B3LYP-D4/C-PCM gives the first transition state in the aqueous cleavage of the Si-N bond of Si(NH2)2-NH in the ring Si(NH2)2NH(SiH2NH)2 (a cluster model of silicon nitride) by water (3 further explicit waters, in pure water, associative path; at this point: Si-O forms) a Si-N distance (bond to the leaving group) of 1.739 Å, a magnitude of the imaginary frequency of 112 cm-1, a Si-O distance (forming bond) of 2.602 Å and an angle between the forming bond and the bond to the leaving group of 176 degrees.
rev-vdW-DF2 predicts that 5-layer WS2 with AbA BaB AcA CbC BcB stacking (stacking sequence read from the bottom up, capital letters denote anions) (remark: not checked against measurements) has a mean electrostatic potential at layer 2's atoms minus layer 1's (from the bottom) of 8.4 mV, a mean electrostatic potential at layer 3's atoms minus layer 2's (from the bottom) of -60.6 mV, a mean electrostatic potential at layer 4's atoms minus layer 3's (from the bottom) of -61.3 mV and a mean electrostatic potential at layer 5's atoms minus layer 4's (from the bottom) of -8.9 mV.
scalar-relativistic PBE0 gives an isolated neutral Na–Pt atom pair (lowest-energy state found, with respect to the isolated atoms) (remark: not checked against measurements) an interaction energy (0.6 Å apart) of 701.7 eV, an interaction energy (0.7 Å apart) of 411.3 eV and an interaction energy (0.8 Å apart) of 252.0 eV.
RPBE//rev-vdW-DF2 gives SiCl2F2_ads → SiCl2F_ads + F_ads on silicon-terminated Mo3Si(110) (remark: not checked against measurements) a reaction energy (each species adsorbed separately) of -0.54 eV.